Calculated properties

With r2SCAN meta-GGA, we obtain for substitutional Co on the Sn site in chalcopyrite CdSnAs2 (I-42d) (1/8 substitution) a lattice constant a of 6.112 Å, a c of 11.81 Å, an avg. dopant–NN distance (4 neighbors) of 2.322 Å and a relative change in mean atomic volume of -2.845 %.
With HISS, we obtain for substitutional Cu on the Au site in Mg4La2PdAu (Amm2) (1/4 substitution) a density of states within about 0.4 eV of the Fermi energy of 0.469 states/eV per atom.
Calculations on a neutral Ti-on-vanadium antisite defect in VTiTaO6 (P42nm) (36-atom supercell) with HSE06 hybrid DFT (remark: doubtful: the run may have ended in a false, metastable or unconverged electronic or spin state) yield a calculated largest spacing between adjacent energy levels near the Fermi level of 1.546 eV, a calculated energy gap between occupied and unoccupied states of 0.000 eV and a maximum spin magnetic moment on a single atom of 1.838 Bohr magnetons.
Calculations on a (311) slab of L12 Pu3Ga (5.4 Å thick film) with PBEsol+SOC (remark: not the ground state) yield a work function of 3.29 eV.
With MACE-MPA-0 (machine-learned potential), we obtain for Mg2Zn4SeS4Te (Cm) a ΔHf of -0.89 eV/atom.
Calculations on substitutional Cd on the vanadium site (site 2 of 2) in V2TiMoS8 (Pmm2) (1/4 substitution) with HSE06+D3(BJ) yield a substitution energy E_sub of 5.50 eV.
Calculations on Sb4Te3SeBr4 (P3m1) with r2SCAN+D3(BJ) yield a cell volume per atom of 32.5 A^3/atom.
With SevenNet-0 (machine-learned potential), we obtain for substitutional O on the Se site (site 2 of 3) in Cu2CdSiSe4 (Pmn21) (1/16 substitution) a substitution energy E_sub of -1.53 eV.
With r2SCAN+rVV10, we obtain for the (110) surface of VCr2Mn3 (P4/mmm) (9.9 Å film) a density of states within about 0.2 eV of the Fermi energy of 0.954 states/eV per atom.
Calculations on the (110) surface of VW2Si6 (I4/mmm) (9.0 Å film) with DFT (PBEsol) yield a work function of 4.38 eV.
Calculations on SrCa2Zn2Si2 (R-3m) with r2SCAN+SOC yield a density of states within about 0.2 eV of the Fermi energy of 0.340 states/eV per atom.
With r2SCAN meta-GGA, we obtain for substitutional Re on the In site in corundum-type In2S3 (1/12 substitution) a calculated energy gap between occupied and unoccupied states of 0.000 eV.